Relaxed structures from a DFT study of these cases:
- an O vacancy with added F near the interface of SiO2 on relaxed Si0.5Ge0.5(001)
- an O vacancy near the interface of SiO2 on relaxed Si0.5Ge0.5(001)

They can include metastable forms and reference structures, such as a clean host or a free molecule. Learned potentials proposed many of the starting structures, and made any amorphous part.

A periodic cell (FGe47H4O71Si89, charge -1), relaxed in r2SCAN:
212
Lattice="11.1006 0 0 0 11.1006 0 0.0499 0.6202 30.3851" pbc="T T T"
O 10.428 5.528 0.093
O 10.963 0.392 0.308
O 5.352 9.19 0.414
O 3.523 10.978 0.425
Ge 6.639 1.167 0.526
Ge 1.675 7.321 0.469
Si 4.689 4.772 0.701
Si 6.606 6.3 0.723
Si 0.964 1.498 0.823
Si 9.936 10.302 0.796
Si 9.513 4.449 0.896
Si 5.846 8.3 1.706
Si 2.712 0.328 1.818
Ge 5.627 2.934 1.922
Si 2.844 5.739 1.867
Ge 0.103 8.579 1.909
Si 8.235 0.171 2.041
Ge 10.958 3.048 2.12
Si 8.19 5.657 2.308
Ge 4.228 7.181 3.219
Ge 4.125 1.591 3.287
Si 1.451 4.391 3.303
Ge 9.729 7.185 3.335
Si 6.979 9.743 3.287
Si 1.533 9.9 3.288
Ge 9.588 1.575 3.464
Si 6.937 4.173 3.544
Ge 5.534 11.182 4.634
Ge 0.037 0.127 4.687
Si 2.782 2.997 4.699
Ge 0.031 5.728 4.71
Ge 5.506 5.679 4.728
Si 2.854 8.533 4.687
Si 8.368 8.53 4.753
Si 8.318 2.924 4.926
Ge 1.428 1.569 6.083
Si 4.108 4.338 6.133
Si 9.732 4.356 6.145
Ge 1.457 7.134 6.088
Ge 6.989 7.083 6.089
Si 4.16 9.883 6.101
Si 9.725 9.888 6.122
Ge 6.924 1.462 6.152
Ge 0.036 2.976 7.504
Ge 5.538 2.955 7.501
Si 2.762 5.7 7.505
Si 8.342 5.697 7.502
Ge 0.033 8.528 7.506
Ge 5.58 8.524 7.472
Si 2.789 11.245 7.473
Si 8.345 11.21 7.518
Ge 4.127 1.544 8.896
Ge 9.706 1.551 8.877
Si 1.424 4.336 8.901
Si 6.98 4.326 8.873
Ge 4.15 7.113 8.863
Ge 9.694 7.106 8.892
Si 1.445 9.894 8.89
Si 6.979 9.862 8.889
Si 8.353 2.973 10.246
Si 2.787 2.977 10.274
Ge 5.556 5.694 10.255
Ge 11.095 5.672 10.28
Si 2.797 8.514 10.268
Si 8.315 8.51 10.272
Ge 5.576 11.237 10.271
Ge 0.035 11.252 10.283
Ge 6.995 1.591 11.643
Si 4.142 4.339 11.646
Si 9.687 9.876 11.615
Ge 1.445 1.591 11.695
Si 9.687 4.306 11.672
Ge 1.43 7.078 11.651
Ge 6.952 7.104 11.678
Si 4.165 9.87 11.655
Ge 5.601 3.046 13.025
Si 8.306 5.655 13.028
Ge 11.055 8.476 12.983
Si 2.84 11.258 13.028
Si 8.37 11.268 12.992
Ge 0.021 3.004 13.106
Si 2.771 5.65 13.06
Ge 5.522 8.504 13.093
Si 1.384 9.872 14.266
Si 7.055 9.877 14.346
Ge 4.241 1.606 14.406
Ge 9.668 7.02 14.415
Ge 9.707 1.554 14.454
Si 6.928 4.417 14.501
Ge 4.096 7.028 14.485
Si 1.443 4.33 14.553
Si 2.623 8.488 15.707
Si 8.309 2.999 15.762
Si 8.281 8.444 15.751
Ge 0.078 11.197 15.774
Ge 5.725 11.252 15.756
Si 2.805 2.862 15.884
Ge 0.033 5.753 15.935
Ge 5.62 5.858 16.004
Ge 3.827 10.176 16.825
Si 2.038 0.804 16.947
Si 6.216 8.115 16.93
Si 10.114 9.388 16.916
Si 7.13 1.553 17.146
Si 0.792 7.769 17.067
Si 4.238 4.263 17.195
Ge 9.805 4.138 17.272
H 10.806 3.08 17.762
O 8.358 0.932 18.087
O 3.282 5.071 18.325
H 4.006 9.866 18.311
Si 5.486 2.631 18.392
F 7.538 5.965 18.402
O 6.578 8.399 18.534
O 9.759 9.829 18.479
O 1.844 0.729 18.618
O 1.001 7.653 18.725
O 4.347 1.536 18.855
Si 8.812 5.328 19.11
Si 8.93 11.011 19.2
O 0.887 5.175 19.515
Si 2.89 1.535 19.551
O 2.249 3.001 19.627
Si 2.383 4.582 19.577
O 9.8 6.537 19.577
O 6.17 3.126 19.787
Si 0.304 6.659 19.789
Si 6.649 9.129 19.94
O 7.639 10.401 19.967
O 9.915 0.657 20.278
O 8.183 4.656 20.459
O 5.185 9.65 20.462
Si 6.69 4.17 20.881
O 5.62 5.383 20.946
O 3.012 5.024 20.994
O 7.168 8.044 21.047
O 3.1 1 21.052
O 3.955 7.428 21.134
O 0.639 7.105 21.308
Si 4.227 5.895 21.563
Si 4.357 8.908 21.64
Si 10.389 11.359 21.776
O 9.821 9.861 21.998
O 3.031 9.705 22.075
O 0.879 11.316 22.095
Si 2.486 11.225 22.246
O 6.773 3.415 22.298
Si 6.848 7.982 22.624
O 9.721 1.258 22.851
Si 0.52 6.868 22.895
O 5.409 8.708 22.887
O 6.834 6.448 23.117
O 4.19 5.749 23.18
O 10.992 5.431 23.282
Si 9.538 9.098 23.383
O 10.597 7.918 23.542
O 7.994 8.695 23.482
O 1.949 7.024 23.624
O 3.024 0.641 23.685
Si 6.488 3.016 23.827
O 5.071 2.273 23.982
O 9.638 3.482 24.135
Si 9.197 1.956 24.201
O 7.586 1.923 24.29
Si 3.193 6.288 24.336
Si 10.062 4.964 24.517
Si 7.148 5.888 24.602
O 9.741 10.062 24.622
O 6.567 4.377 24.722
Si 3.966 1.395 24.761
O 8.751 5.877 24.758
O 2.725 5.023 25.215
O 3.93 7.355 25.299
O 9.789 1.311 25.569
O 3.036 2.437 25.568
O 6.502 6.917 25.684
O 4.652 11.494 25.85
O 10.881 4.988 25.904
Si 10.198 10.883 25.885
O 0.7 10.748 26.066
Si 3.127 3.88 26.27
Si 5.148 7.537 26.35
O 5.229 9.098 26.781
O 4.581 4.15 26.923
Si 4.492 10.505 27.136
O 9.49 10.267 27.208
O 2.909 10.268 27.377
O 2.132 3.893 27.519
Si 10.6 5.007 27.488
Si 1.458 10.933 27.485
O 4.887 6.661 27.689
O 1.431 1.398 27.821
O 9.093 5.519 27.807
O 10.807 3.51 28.115
Si 5.123 5.108 28.105
O 0.547 6.062 28.149
O 6.68 4.699 28.242
Si 1.196 2.893 28.349
O 5.04 11.139 28.54
Si 10.142 9.705 28.578
O 0.609 10.156 28.62
O 10.175 8.107 28.737
Si 7.956 5.38 28.948
Si 0.146 7.047 29.377
O 4.39 4.91 29.534
O 7.433 6.785 29.615
H 7.397 2.293 29.662
O 9.312 10.345 29.801
O 1.599 2.918 29.904
O 8.559 4.429 30.132
Si 5.049 11.268 30.182
H 2.759 8.933 30.326

A periodic cell (FGe47H4O71Si89, net moment 1 μB), relaxed in r2SCAN:
212
Lattice="11.1006 0 0 0 11.1006 0 0.0499 0.6202 30.3851" pbc="T T T"
O 10.429 5.542 0.118
O 10.948 0.372 0.327
O 5.366 9.191 0.409
Ge 6.635 1.168 0.532
Ge 1.675 7.326 0.477
O 3.525 10.965 0.457
Si 4.69 4.782 0.709
Si 6.612 6.301 0.734
Si 0.956 1.476 0.819
Si 9.922 10.282 0.809
Si 9.52 4.452 0.91
Si 5.849 8.306 1.708
Si 2.704 0.326 1.835
Ge 5.623 2.937 1.927
Si 2.845 5.746 1.877
Ge 0.101 8.573 1.924
Si 8.228 0.169 2.05
Ge 10.97 3.045 2.117
Si 8.191 5.655 2.323
Ge 4.229 7.188 3.227
Ge 4.122 1.595 3.297
Si 1.454 4.39 3.31
Ge 9.727 7.183 3.349
Si 6.974 9.747 3.299
Si 1.527 9.899 3.304
Ge 9.591 1.577 3.463
Si 6.933 4.174 3.553
Ge 5.53 11.185 4.645
Ge 0.034 0.131 4.696
Si 2.784 3.001 4.71
Ge 0.031 5.726 4.718
Ge 5.507 5.685 4.736
Si 2.855 8.537 4.698
Si 8.367 8.532 4.763
Si 8.321 2.926 4.928
Ge 1.429 1.571 6.092
Si 4.112 4.343 6.142
Ge 1.459 7.134 6.094
Ge 6.99 7.086 6.102
Si 4.158 9.886 6.115
Si 9.724 9.892 6.13
Ge 6.927 1.464 6.156
Si 9.733 4.356 6.154
Ge 0.038 2.978 7.514
Ge 5.543 2.958 7.507
Si 2.764 5.703 7.514
Si 8.344 5.696 7.514
Ge 0.037 8.532 7.511
Ge 5.581 8.529 7.488
Si 2.788 11.249 7.488
Si 8.345 11.216 7.525
Ge 4.13 1.554 8.905
Ge 9.708 1.554 8.886
Si 1.428 4.338 8.908
Si 6.984 4.322 8.886
Ge 4.151 7.115 8.874
Ge 9.7 7.11 8.897
Si 1.442 9.897 8.902
Si 6.982 9.873 8.901
Si 2.79 2.984 10.286
Si 8.359 2.971 10.264
Ge 5.556 5.691 10.261
Ge 11.102 5.677 10.285
Si 2.802 8.52 10.277
Si 8.322 8.517 10.274
Ge 0.031 11.256 10.297
Ge 5.578 11.25 10.284
Si 9.684 9.876 11.63
Ge 1.444 1.598 11.703
Ge 7.002 1.59 11.671
Si 4.147 4.343 11.664
Si 9.7 4.311 11.678
Ge 1.441 7.077 11.66
Ge 6.958 7.108 11.668
Si 4.165 9.883 11.658
Ge 5.598 3.046 13.05
Si 8.317 5.674 13.019
Ge 11.072 8.484 12.98
Si 2.842 11.267 13.034
Si 8.368 11.256 13.028
Ge 0.028 3.014 13.12
Si 2.774 5.647 13.083
Ge 5.529 8.508 13.078
Si 1.39 9.879 14.267
Ge 4.247 1.596 14.429
Ge 9.705 7.012 14.4
Si 7.007 9.884 14.377
Ge 9.693 1.578 14.461
Si 6.951 4.436 14.492
Ge 4.075 7.086 14.48
Si 1.443 4.34 14.578
Si 2.611 8.513 15.736
Si 8.381 8.52 15.704
Si 8.312 3.026 15.802
Ge 0.075 11.226 15.755
Ge 5.702 11.253 15.813
Si 2.814 2.883 15.908
Ge 5.541 5.813 15.946
Ge 0.026 5.755 15.981
Si 10.178 9.423 16.927
Ge 3.736 10.253 16.858
Si 1.995 0.85 16.967
Si 0.799 7.775 17.096
Si 7.139 1.553 17.167
Si 4.274 4.237 17.245
Si 6.996 7.331 17.175
Ge 9.861 4.091 17.317
H 10.932 2.985 17.496
F 7.902 6.256 17.956
O 8.379 0.907 18.06
H 3.942 9.86 18.315
Si 5.483 2.582 18.427
O 3.444 5.083 18.428
O 6.428 8.324 18.351
O 9.78 9.812 18.484
O 1.794 0.738 18.628
O 4.305 1.488 18.781
O 0.956 7.75 18.76
Si 8.9 10.971 19.186
O 1.026 5.275 19.442
Si 2.874 1.537 19.537
O 2.258 3.014 19.556
Si 2.457 4.586 19.614
Si 9.413 4.803 19.64
O 9.9 6.387 19.774
Si 6.566 9.029 19.806
O 7.566 10.295 19.816
O 6.007 3.078 19.881
Si 0.387 6.706 19.854
O 9.827 0.644 20.284
O 7.942 4.779 20.316
O 5.102 9.54 20.314
Si 6.569 4.19 20.891
O 7.094 7.954 20.908
O 3.121 1.046 21.041
O 5.509 5.4 20.974
O 2.964 4.938 21.101
O 3.81 7.399 21.133
O 0.77 7.142 21.359
Si 4.134 5.896 21.631
Si 4.292 8.88 21.564
Si 10.382 11.379 21.769
O 3.018 9.745 22.018
O 9.869 9.866 21.988
O 0.882 11.383 22.037
Si 2.486 11.264 22.227
O 6.778 3.462 22.307
Si 6.821 7.945 22.506
O 5.388 8.685 22.765
O 9.708 1.259 22.851
Si 0.538 6.901 22.938
O 6.828 6.439 23.073
O 4.151 5.804 23.243
O 11.017 5.45 23.284
O 7.963 8.705 23.319
Si 9.508 9.102 23.354
O 10.561 7.922 23.537
O 3.02 0.66 23.671
O 1.927 7.099 23.727
Si 6.487 3.045 23.834
O 5.081 2.277 23.964
O 9.69 3.48 24.139
Si 9.208 1.966 24.21
O 7.597 1.968 24.297
Si 3.172 6.348 24.416
Si 10.075 4.976 24.514
Si 7.144 5.912 24.574
O 9.624 10.038 24.627
O 6.544 4.409 24.725
O 8.748 5.875 24.717
Si 3.963 1.42 24.751
O 2.703 5.082 25.283
O 3.937 7.412 25.35
O 3.042 2.486 25.534
O 9.788 1.288 25.563
O 6.517 6.966 25.642
O 10.876 5.023 25.909
Si 10.155 10.847 25.876
O 4.634 11.521 25.85
O 0.658 10.675 26.035
Si 3.127 3.902 26.288
Si 5.186 7.576 26.365
O 5.261 9.138 26.798
O 4.583 4.175 26.933
Si 4.48 10.526 27.134
O 9.461 10.254 27.217
O 2.894 10.261 27.343
Si 1.433 10.906 27.443
O 2.138 3.87 27.538
Si 10.6 5.009 27.494
O 1.389 1.381 27.743
O 4.955 6.684 27.696
O 9.094 5.521 27.818
O 10.798 3.501 28.095
Si 5.141 5.124 28.113
O 0.553 6.045 28.174
Si 1.178 2.86 28.323
O 6.688 4.684 28.265
O 5 11.163 28.549
Si 10.133 9.695 28.58
O 0.597 10.154 28.606
O 10.178 8.097 28.737
Si 7.963 5.373 28.963
Si 0.147 7.044 29.388
O 4.391 4.942 29.537
O 7.439 6.778 29.631
H 7.4 2.3 29.675
O 9.306 10.323 29.813
O 1.586 2.853 29.878
O 8.573 4.425 30.147
Si 5.041 11.271 30.189
H 2.757 8.945 30.345

A periodic cell (FGe47H4O71Si89, net moment 1 μB), relaxed in r2SCAN:
212
Lattice="11.1006 0 0 0 11.1006 0 0.0499 0.6202 30.3851" pbc="T T T"
O 10.442 5.536 0.117
O 10.963 0.37 0.325
O 5.375 9.192 0.398
O 3.534 10.966 0.446
Ge 6.644 1.165 0.521
Ge 1.686 7.324 0.479
Si 4.698 4.787 0.706
Si 6.619 6.308 0.737
Si 0.969 1.479 0.813
Si 9.935 10.283 0.807
Si 9.523 4.452 0.905
Si 5.853 8.311 1.702
Si 2.717 0.325 1.827
Ge 5.633 2.936 1.916
Si 2.854 5.746 1.88
Ge 0.111 8.572 1.924
Si 8.237 0.169 2.044
Ge 10.975 3.043 2.111
Si 8.199 5.656 2.322
Ge 4.238 7.19 3.227
Ge 4.133 1.594 3.291
Si 1.46 4.387 3.308
Ge 9.737 7.182 3.348
Si 6.982 9.747 3.295
Si 1.538 9.899 3.3
Ge 9.599 1.575 3.46
Si 6.941 4.171 3.547
Ge 5.538 11.184 4.643
Ge 0.043 0.128 4.693
Si 2.792 2.996 4.706
Ge 0.039 5.723 4.717
Ge 5.516 5.682 4.733
Si 2.863 8.535 4.698
Si 8.375 8.529 4.761
Si 8.329 2.923 4.925
Ge 1.438 1.566 6.091
Si 4.12 4.337 6.139
Ge 1.468 7.13 6.094
Ge 7.001 7.081 6.101
Si 4.167 9.883 6.115
Si 9.733 9.887 6.128
Ge 6.936 1.461 6.155
Si 9.741 4.352 6.153
Ge 0.046 2.973 7.511
Ge 5.55 2.952 7.506
Si 2.773 5.697 7.511
Si 8.353 5.691 7.516
Ge 0.045 8.527 7.51
Ge 5.591 8.522 7.486
Si 2.796 11.243 7.489
Si 8.354 11.209 7.523
Ge 4.139 1.546 8.908
Ge 9.717 1.547 8.884
Si 1.438 4.331 8.906
Si 6.99 4.315 8.887
Ge 4.161 7.107 8.871
Ge 9.711 7.105 8.9
Si 1.451 9.889 8.904
Si 6.992 9.864 8.899
Si 2.796 2.976 10.287
Si 8.366 2.96 10.263
Ge 0.016 5.669 10.287
Ge 5.562 5.683 10.264
Si 2.814 8.51 10.277
Si 8.329 8.51 10.276
Ge 0.037 11.249 10.297
Ge 5.587 11.238 10.285
Si 9.691 9.871 11.632
Ge 1.452 1.588 11.705
Ge 7.01 1.576 11.672
Si 4.151 4.334 11.668
Si 9.709 4.301 11.672
Ge 1.46 7.067 11.665
Ge 6.965 7.099 11.671
Si 4.178 9.868 11.662
Ge 5.598 3.028 13.045
Si 8.327 5.66 13.014
Ge 11.086 8.477 12.97
Si 8.371 11.242 13.039
Si 2.853 11.254 13.034
Ge 0.033 3.005 13.118
Si 2.791 5.639 13.103
Ge 5.538 8.493 13.091
Si 1.403 9.863 14.264
Ge 4.253 1.582 14.434
Ge 9.719 7.005 14.381
Si 7.014 9.863 14.396
Ge 9.7 1.568 14.462
Si 6.958 4.413 14.477
Ge 4.109 7.066 14.514
Si 1.448 4.324 14.582
Si 2.623 8.497 15.74
Si 8.39 8.473 15.711
Ge 0.082 11.213 15.744
Si 8.295 3.002 15.795
Ge 5.703 11.236 15.824
Si 2.818 2.869 15.911
Ge 0.031 5.757 15.969
Ge 5.607 5.777 15.982
Si 10.175 9.415 16.908
Ge 3.734 10.24 16.869
Si 1.989 0.836 16.967
Si 0.796 7.777 17.089
Si 7.129 1.543 17.186
Si 4.277 4.225 17.25
Si 7.139 7.207 17.238
Ge 9.808 4.131 17.276
H 10.862 3.032 17.552
O 8.378 0.908 18.071
H 3.941 9.84 18.323
Si 5.451 2.555 18.443
O 3.44 5.093 18.412
O 6.508 8.233 18.38
O 9.787 9.81 18.465
O 1.764 0.732 18.625
O 4.272 1.452 18.759
O 0.918 7.761 18.755
Si 8.909 10.96 19.182
O 0.998 5.282 19.369
Si 2.845 1.54 19.524
O 2.249 3.024 19.509
Si 9.283 4.851 19.511
Si 2.425 4.598 19.579
O 9.851 6.376 19.713
Si 0.344 6.692 19.821
Si 6.604 8.989 19.808
O 7.58 10.272 19.808
O 5.914 3.027 19.93
O 7.774 4.841 20.069
O 9.838 0.628 20.279
O 5.128 9.498 20.288
F 10.056 3.857 20.488
Si 6.514 4.206 20.84
O 7.13 7.94 20.933
O 3.088 1.083 21.039
O 5.446 5.399 20.961
O 2.897 4.958 21.076
O 3.767 7.407 21.123
O 0.707 7.107 21.335
Si 4.294 8.876 21.54
Si 4.075 5.901 21.617
Si 10.379 11.368 21.769
O 3.039 9.767 21.987
O 9.833 9.865 21.991
O 0.878 11.346 22.041
Si 2.484 11.273 22.219
O 6.84 3.534 22.267
Si 6.814 7.936 22.519
O 5.376 8.671 22.751
O 9.729 1.259 22.853
Si 0.508 6.888 22.922
O 6.815 6.426 23.07
O 4.112 5.8 23.227
O 11.005 5.438 23.291
O 7.938 8.702 23.353
Si 9.485 9.097 23.357
O 10.532 7.909 23.519
O 3.023 0.666 23.663
O 1.903 7.108 23.697
Si 6.496 3.059 23.775
O 5.084 2.289 23.881
O 7.587 1.962 24.235
Si 9.199 1.961 24.199
O 9.679 3.475 24.164
Si 3.146 6.363 24.401
Si 10.065 4.973 24.522
Si 7.132 5.901 24.571
O 9.623 10.027 24.629
Si 3.985 1.444 24.714
O 6.537 4.396 24.707
O 8.736 5.871 24.723
O 2.679 5.106 25.283
O 3.921 7.426 25.328
O 3.075 2.516 25.503
O 9.745 1.28 25.565
O 6.497 6.956 25.633
O 4.663 11.557 25.825
O 10.873 5.032 25.912
Si 10.142 10.847 25.874
O 0.648 10.694 26.019
Si 3.131 3.924 26.274
Si 5.17 7.59 26.345
O 5.26 9.157 26.758
O 4.582 4.214 26.919
Si 4.49 10.55 27.101
O 9.463 10.245 27.218
O 2.902 10.292 27.298
Si 1.435 10.919 27.42
O 2.144 3.869 27.525
Si 10.605 5.019 27.496
O 1.384 1.39 27.731
O 4.94 6.717 27.69
O 9.101 5.537 27.821
O 10.803 3.512 28.1
Si 5.138 5.158 28.105
O 0.565 6.05 28.173
Si 1.183 2.867 28.318
O 6.686 4.718 28.253
O 5.005 11.165 28.53
Si 10.148 9.695 28.577
O 0.614 10.152 28.586
O 10.19 8.098 28.746
Si 7.965 5.392 28.959
Si 0.16 7.044 29.39
O 4.393 4.965 29.53
O 7.446 6.795 29.634
H 7.416 2.299 29.669
O 9.324 10.328 29.809
O 1.597 2.855 29.871
O 8.568 4.437 30.142
Si 5.049 11.271 30.172
H 2.767 8.944 30.346

A periodic cell (FGe47H4O71Si89, charge +1), relaxed in r2SCAN:
212
Lattice="11.1006 0 0 0 11.1006 0 0.0499 0.6202 30.3851" pbc="T T T"
O 10.491 5.489 0.116
O 10.971 0.362 0.337
O 5.369 9.193 0.423
O 3.538 10.977 0.443
Ge 6.659 1.153 0.523
Ge 1.704 7.32 0.486
Si 4.707 4.786 0.709
Si 6.62 6.311 0.748
Si 0.968 1.482 0.813
Si 9.94 10.28 0.82
Si 9.526 4.441 0.893
Si 5.86 8.308 1.717
Si 2.725 0.331 1.825
Ge 5.649 2.93 1.911
Si 2.866 5.738 1.888
Ge 0.125 8.566 1.926
Si 8.245 0.16 2.059
Ge 10.971 3.034 2.12
Si 8.215 5.654 2.316
Ge 4.253 7.177 3.238
Ge 4.153 1.587 3.29
Si 1.472 4.373 3.307
Ge 9.758 7.171 3.348
Si 6.999 9.733 3.309
Si 1.555 9.893 3.299
Ge 9.614 1.56 3.471
Si 6.964 4.162 3.542
Ge 5.556 11.174 4.644
Ge 0.064 0.115 4.7
Si 2.813 2.985 4.707
Ge 0.06 5.711 4.717
Ge 5.541 5.668 4.737
Si 2.882 8.528 4.699
Si 8.399 8.513 4.768
Si 8.347 2.913 4.927
Ge 1.467 1.55 6.095
Si 4.147 4.321 6.141
Si 9.768 4.335 6.149
Ge 1.495 7.114 6.092
Ge 7.03 7.059 6.109
Si 4.193 9.869 6.117
Si 9.762 9.869 6.134
Ge 6.961 1.445 6.154
Ge 5.582 2.934 7.506
Ge 0.075 2.96 7.51
Si 2.802 5.682 7.512
Si 8.388 5.664 7.521
Ge 0.079 8.507 7.513
Ge 5.62 8.508 7.485
Si 2.827 11.226 7.493
Si 8.382 11.194 7.524
Ge 4.179 1.524 8.907
Ge 9.753 1.528 8.881
Si 1.469 4.313 8.906
Si 7.03 4.284 8.893
Ge 4.197 7.089 8.871
Ge 9.754 7.075 8.899
Si 7.027 9.845 8.901
Si 1.491 9.864 8.907
Si 8.404 2.924 10.277
Si 2.837 2.959 10.276
Ge 0.059 5.65 10.301
Ge 5.609 5.666 10.254
Si 2.858 8.489 10.288
Si 8.37 8.479 10.263
Ge 0.075 11.227 10.287
Ge 5.625 11.216 10.292
Si 4.203 4.313 11.647
Si 9.739 9.831 11.612
Ge 7.059 1.531 11.697
Ge 1.508 1.554 11.685
Si 9.745 4.276 11.677
Ge 1.511 7.046 11.683
Ge 7.011 7.077 11.667
Si 4.228 9.842 11.676
Ge 5.633 3.009 13.037
Si 8.364 5.641 13.022
Ge 0.034 8.471 12.979
Si 8.408 11.142 13.043
Si 2.898 11.23 13.036
Ge 0.089 2.968 13.09
Si 2.886 5.63 13.099
Ge 5.603 8.469 13.102
Si 1.458 9.845 14.284
Ge 4.313 1.547 14.426
Ge 9.787 1.464 14.399
Ge 9.757 7 14.378
Si 1.548 4.27 14.527
Si 6.97 4.412 14.478
Ge 4.2 7.049 14.547
Si 7.084 9.774 14.468
Si 8.291 2.872 15.643
Si 2.708 8.498 15.75
Si 8.447 8.373 15.837
Ge 0.153 11.178 15.79
Ge 5.764 11.21 15.823
Si 2.889 2.834 15.904
Ge 0.206 5.814 15.864
Ge 5.649 5.764 16.077
Ge 10.064 3.947 16.776
Ge 3.807 10.241 16.893
Si 2.075 0.831 17.003
Si 10.225 9.401 16.981
Si 0.907 7.793 17.126
Si 7.136 1.552 17.18
Si 4.204 4.26 17.294
Si 7.132 7.2 17.47
H 10.893 3.006 17.66
O 8.387 0.952 18.084
O 3.174 5.083 18.338
F 8.959 4.611 18.375
O 6.401 8.389 18.377
H 3.999 9.867 18.353
Si 5.524 2.689 18.463
O 9.798 9.852 18.513
O 1.904 0.742 18.662
O 1.085 7.655 18.77
O 4.38 1.647 19.013
Si 8.409 5.989 19.146
Si 8.905 11.01 19.21
O 0.69 5.189 19.403
O 9.75 6.813 19.484
Si 2.881 1.608 19.627
O 2.145 3.034 19.605
Si 2.199 4.619 19.561
O 6.387 3.255 19.721
Si 0.245 6.708 19.785
Si 6.519 9.119 19.824
O 7.556 10.348 19.827
O 9.821 0.673 20.317
O 5.068 9.641 20.339
O 7.822 5.286 20.472
Si 6.549 4.354 20.886
O 5.257 5.307 20.862
O 7.032 8.001 20.899
O 2.689 5.127 21.006
O 3.055 1.123 21.138
O 3.773 7.47 21.07
O 0.549 7.085 21.312
Si 3.956 5.942 21.555
Si 4.237 8.938 21.558
Si 10.329 11.385 21.817
O 2.952 9.778 22.009
O 9.803 9.87 22.003
O 0.823 11.389 22.097
O 6.746 3.559 22.26
Si 2.423 11.288 22.285
Si 6.742 7.964 22.506
O 5.321 8.718 22.761
O 9.641 1.257 22.89
Si 0.415 6.852 22.907
O 6.723 6.439 23.016
O 4.028 5.809 23.157
O 10.912 5.4 23.258
O 7.887 8.703 23.322
Si 9.437 9.089 23.362
O 10.457 7.879 23.521
O 2.967 0.633 23.735
O 1.824 7.067 23.655
Si 6.404 3.079 23.773
O 4.999 2.299 23.864
O 7.498 1.992 24.237
Si 9.109 1.953 24.244
O 9.63 3.453 24.231
Si 3.082 6.348 24.366
Si 9.992 4.97 24.521
Si 7.049 5.919 24.531
O 9.571 10.001 24.643
Si 3.943 1.444 24.748
O 6.429 4.427 24.684
O 8.65 5.86 24.673
O 2.659 5.084 25.255
O 3.855 7.422 25.283
O 3.031 2.506 25.538
O 9.617 1.243 25.605
O 6.43 6.991 25.577
O 4.669 11.581 25.843
O 10.822 5.101 25.89
Si 10.071 10.823 25.898
O 0.583 10.718 26.021
Si 3.102 3.927 26.283
Si 5.1 7.597 26.309
O 5.185 9.157 26.731
O 4.556 4.207 26.924
Si 4.457 10.564 27.105
O 9.416 10.192 27.236
O 2.861 10.351 27.281
Si 1.383 10.95 27.415
O 2.112 3.898 27.531
Si 10.582 5.07 27.481
O 1.309 1.42 27.728
O 4.892 6.715 27.65
O 9.082 5.59 27.815
O 10.769 3.562 28.084
Si 5.119 5.167 28.094
O 0.558 6.093 28.144
O 6.674 4.747 28.232
Si 1.138 2.899 28.316
O 4.994 11.141 28.538
Si 10.123 9.687 28.601
O 0.584 10.16 28.58
O 10.175 8.097 28.814
Si 7.949 5.418 28.951
Si 0.173 7.042 29.402
O 4.395 4.984 29.531
O 7.429 6.814 29.638
H 7.443 2.288 29.679
O 9.308 10.341 29.826
O 1.561 2.875 29.867
O 8.558 4.454 30.126
Si 5.051 11.265 30.177
H 2.782 8.942 30.353
